Calculated properties

RhCl(PF3)2 adsorbed on the Rh(111) surface precovered with 12.7 × 10^14 H atoms/cm², supercell area of 1.57 nm² by rev-vdW-DF2 (remark: this method missed its lab check on clean surfaces) => chemisorption or physisorption energy (negative if bound) -2.94 eV
amorphous Ta2O5 surface with an OH density of 4.7 nm⁻², reaction [C4H9O3P]H* + MoCl5 → [C4H9O3P]MoCl4* + HCl at a full inhibitor layer of butylphosphonic acid (bound by BuPO3H2 + OH* → PC4H10O3* + H2O; 4.7 per nm²), surface cell area 1.27 nm², p = 10 Pa by transition-state theory on r²SCAN+rVV10 (remark: not checked against measurements; an unconfirmed saddle; one patch of a glass that a learned potential made; the slab has a lower form; with estimated vibrations) => log10 of the site-normalized net reaction rate in s⁻¹ at 250 °C, with competing channels neglected -17.8, log10 of the site-normalized net reaction rate in s⁻¹ at 400 °C, with competing channels neglected -13.8, log10 of the site-normalized net reaction rate in s⁻¹ at 550 °C, with competing channels neglected -11.3
electron-induced heterolytic cleavage CF3OCF=CF2 → CF3OCFCF⁺ + F⁻ in the gas phase, parent molecule: perfluoro(methyl vinyl ether) by r²SCAN-D4//ωB97X-D3(BJ) (remark: not checked against measurements; a ground state's spin is unsure) => thermodynamic threshold (T = 0 K) 11.25 eV
shorted FeCAP made of (001)-oriented Pca21 Hf0.5Zr0.5O2 and (111)-oriented, titanium-terminated TiN electrodes, 8 cation layers thick, ordered alloy, rock-salt TiN strained to match the film, abrupt interfaces, single domain, polarization referenced to cubic fluorite, 1/2 extra O per outermost cation at the top interface, polarization pointing away from that interface by PBEsol with a finer k-mesh on r²SCAN+rVV10 geometries (remark: the same calculation in HSE06 missed its lab check; the film became distorted at an interface) => φ_Bn at the interface where P points from the electrode into the film 0.55 eV, electron injection barrier at the electrode to which the polarization points 0.45 eV, Schottky barrier for holes Φ_Bp (P away from the contact) 3.46 eV, hole barrier Φ_h at the interface with positive bound polarization charge 3.56 eV
non-crystalline InGaZnO4, O atom (neighbours Ga at 1.81 Å (which has 4 O), Ga at 1.82 Å (4 O), Zn at 1.96 Å (4 O)), no defects, quench #3 by LAK ΔSCF on r²SCAN geometries (remark: not checked against measurements; a learned potential made the glass) => O 1s chemical shift in binding energy, referenced to the average of all O sites in the defect-free film 0.28 eV
breaking of the Si-O bond in a cluster model of SiO2, Si(OH)F2-OSi(OH)3, on reaction with F⁻ in the aqueous phase, plus 3 explicit H2O, etchant conc. 1 M, proceeding associatively by ωB97M-V/C-PCM//B3LYP-D4 (remark: this method missed its lab check) => Gibbs free energy barrier at 25 °C (largest rise from the reactants or any preceding minimum) 77.4 kJ/mol, log₁₀(k_TST/s⁻¹) per bond (25 °C, [etchant] = 1 M) -0.8
alpha-germanium telluride, Ta on the Ge site (TaGe) by DD-RSH-CAM => nearest-neighbour distance d_NN of Ta (neighbour: Te), charge +3 2.61 Å, Δr(Ta) from the lattice site, q = +3 2.76 Å, nearest-neighbour distance d_NN of Ta (neighbour: Te), charge +1 2.67 Å, Δr(Ta) from the lattice site, q = +1 2.86 Å, nearest-neighbour distance d_NN of Ta (neighbour: Ge), charge 0 2.65 Å, Δr(Ta) from the lattice site, q = 0 2.85 Å
β-Si3N4(0001) with 6.0 NH2 and 6.0 NH per nm², reaction N-H* + SiH2I2 → N-SiHI2* + H2 (first ligand exchange), 1.50 nm² cell by r²SCAN+rVV10 => E_HOMO (slab, vs. vacuum, after reaction, any gas product removed) -4.90 eV, slab ε_LUMO referenced to the vacuum level (after the step, any evolved gas removed) -1.84 eV, outward dipole moment change Δμ per cell after the reaction step, relative to the surface before it, excluding any gas-phase product -0.54 e Å
amorphous oxide with a metal composition of In:Ga:Zn = 10:1:1, In atom (bonded to 6 O at 2.10 to 2.32 Å) (the lower in coupling of 2 such), no defects, quench #2 by r2SCAN (remark: such values missed their lab check, which had only other elements; a learned potential made the glass) => ¹¹⁵In C_Q -162 MHz, quadrupolar asymmetry parameter η_Q 0.57
freestanding Hf0.5Zr0.5O2 membrane with (001) faces and 2 cation layers, derived from the polar oIII polymorph (Pca2_1), polar axis c, Hf and Zr in alternate planes, 1×2 cell, with 1 × (O²⁻ added on the positive face and O²⁻ taken off on the negative face) per 53 Å² cell, faces named by its polarization as cut by PBEsol on r²SCAN+rVV10 geometries (remark: not checked against measurements; the film left that phase as it relaxed, and what it became depends on the search) => surface excess energy per unit area relative to the parent crystal, averaged over both sides 1.134 J m-2, E − E(bulk monoclinic P21/c) 991.3 meV per cation, vacuum level step across the film (positive-polarization side minus negative-polarization side) 0.00 eV
monoclinic hafnium oxide, Sn on the Hf site (SnHf), charge -1, spin 1/2, about C1 symmetry, nucleus: O with 3 Hf at 2.09 to 2.21 Å and 1 Sn at 2.36 Å, 2.36 Å from the atom with the most spin by r²SCAN on HSE06 geometries (remark: this charge is never the stable one) => nuclear quadrupole coupling constant of ¹⁷O -1.43 MHz, spin density integrated over the atom's Voronoi cell 0.054 electrons
GaF3 in the amorphous phase, reaction Ga* + 3 F* + Hacac(g) → Ga vacancy + GaF2(acac)(g) + HF(g) at a top Ga atom (originally bonded to 5 F), 1.39 nm² supercell by RPBE//r²SCAN+rVV10 (remark: r2SCAN+rVV10 missed its lab check on which materials etch; one site of one small amorphous model) => overall reaction energy, normalised to the number of atoms removed 0.96 eV